SrBiCuS3 [No. 11]; r2SCAN shifted to the HSE06 gap + SOC; refractive index at long wavelengths: 2.83; electronic permittivity: 8.02; refractive index at 589 nm: 3.25; birefringence at long wavelengths: 0.212; birefringence at 589 nm: 0.341; onset of direct absorption at 1 per μm: 1.51 eV